Calculated properties

With PET-OMat-S (machine-learned potential), we obtain for monoclinic ordered Hf0.5Zr0.5O2 (Pc) (biaxially strained by +1% in the (001) plane) a strain energy per atom of 3.128 meV atom⁻¹ and a direction-averaged in-plane stress σip (positive for tension) of 4.341 GPa.